Calculated properties

At the r²SCAN level, an O vacancy near the interface of amorphous ZrO2 on amorphous Al2O3 (0.1 Å into the amorphous Al2O3 from interface 1, at a site bonded to 1 Al + 2 Zr) (remark: one site in one model; the glass itself may hold the carrier; the defect moves or rebonds away from this site; a lower structure may be missing; the same calculation in HSE06 missed its lab check) shows an E(+2/+1) − EV, with EV of amorphous ZrO2 of 3.65 eV.